Simulation summary

Calculations on the (001) surface of Ti2V8O15 (C2/c) with DFT (r2SCAN) yield an E_surf of 1.9 J/m2. Calculations on the (101) surface of Ca5Sm2Rh (P21/m) with DFT-PBEsol yield an E_surf of 0.6 J/m2. Calculations on a (100) slab of Pd1 Zn1 (Cmmm, orthorhombic) with DFT (r2SCAN) yield an E_surf of 1.2 J/m2. With r²SCAN+rVV10, we obtain for the (110) surface of Mg2TeS (I-42d) an E_surf of 0.6 J/m2. With r²SCAN+rVV10, we obtain for a (111) slab of O1 Sc2 (Pn3̄m, cubic) an E_surf of 0.9 J/m2. Calculations on a (001) slab of B2 Mo1 O6 (C2, monoclinic) with DFT (r2SCAN) (remark: may be polar) yield an E_surf of 0.2 J/m2. Calculations on a (101̄) slab of Ge3 Os4 Re4 Si10 (C2/c, monoclinic) with DFT (r2SCAN) (remark: perhaps lowered by a distortion) yield an E_surf of 2.2 J/m2. Calculations on the (331) surface of BN (F-43m) with DFT (LDA) (remark: may be polar) yield an E_surf of 4.5 J/m2.